r²SCAN predicts that an O atom (bonded to 2 In and 1 Ga; 3.40 Å from the defect) at an O vacancy (charge +2; the missing O was bonded to 1 In and 2 Ga; nearest metals Ga at 1.8 Å, In at 1.9 Å, Ga at 2.9 Å, Ga at 3.2 Å and In at 3.7 Å) in indium gallium oxide (amorphous, 1 In per 1 Ga) (remark: not checked against measurements; a learned potential made the glass; without the cell's charged background, about 0.2 eV higher per unit of positive charge; with the core hole its sign may differ) has an initial-state oxygen 1s core-electron binding energy minus its mean value in the film without defects of -0.12 eV and a ΔEB(O 1s, initial state) with respect to the same site in the defect-free cell of -0.18 eV.

r²SCAN gives an O atom (bonded to 1 In and 2 Zn; 3.29 Å from the defect) at interstitial H (charge -1; as a hydroxyl; nearest metals Zn at 2.5 Å, Ga at 2.7 Å, Zn at 2.7 Å, In at 2.9 Å and In at 2.9 Å) in amorphous multicomponent oxide with In, Ga and Zn cations in a mole ratio of 2:1:3 (remark: not checked against measurements; a learned potential made the glass; it may ionize in a larger cell; metals trap two of the electrons, and in HSE06 such forms are almost never as stable as charge +1; includes a lasting rearrangement of the glass; without the cell's charged background, about 0.2 eV higher per unit of positive charge; with the core hole its sign may differ) an initial-state oxygen 1s core-electron binding energy minus its mean value in the film without defects of -0.47 eV and a ΔEB(O 1s, initial state) with respect to the same site in the defect-free cell of -0.19 eV.

r²SCAN predicts that an O atom (bonded to 2 Ga and 1 Zn; 3.71 Å from the defect) at interstitial H (charge -1; as a hydroxyl; nearest metals Zn at 2.3 Å, Ga at 2.4 Å, Ga at 2.5 Å, Zn at 2.6 Å and Ga at 3.3 Å) in gallium zinc oxide (amorphous, 2 Ga per 1 Zn) (remark: not checked against measurements; a learned potential made the glass; it may ionize in a larger cell; metals trap two of the electrons; without the cell's charged background, about 0.2 eV higher per unit of positive charge; with the core hole its sign may differ) has an initial-state oxygen 1s core-electron binding energy minus its mean value in the film without defects of -0.43 eV and a ΔEB(O 1s, initial state) with respect to the same site in the defect-free cell of -0.46 eV.

r²SCAN predicts that an O atom (bonded to 2 In and 1 Ga; 2.75 Å from the defect) at an O vacancy holding two H (charge 0; as two H on metals; the missing O was bonded to 2 In and 2 Zn; nearest metals Zn at 1.8 Å, In at 2.2 Å, In at 2.4 Å, Zn at 2.6 Å and Ga at 3.3 Å) in amorphous multicomponent oxide with In, Ga and Zn cations in a mole ratio of 1:1:2 (remark: not checked against measurements; a learned potential made the glass; with the core hole its sign may differ) has an initial-state oxygen 1s core-electron binding energy minus its mean value in the film without defects of 0.00 eV and a ΔEB(O 1s, initial state) with respect to the same site in the defect-free cell of 0.21 eV.